Simulation summary

With r2SCAN-L, we obtain for Sc5Ru4In (space group P4/mmm, No. 123) a cell volume per atom of 18 Å3/atom.
With HSE06+BSE, we obtain for SbGaO3 (space group Pnma) (on the lattice of SbInO3) a median ħω of optical transitions of 5.993 eV.